Simulation summary

PtSeSO8 (Cm); r2SCAN+D3(BJ) (remark: doubtful: it relaxed to a cell whose proportions differ from the given one's by over 8%); electron band mass: 2.11 mₑ